First-principles data

DFT (r2SCAN) run on hexagonal Pa-Fe-Al compound PaFeAl (space group P-62m) finished: mean atomic volume = 17.3 Å3/atom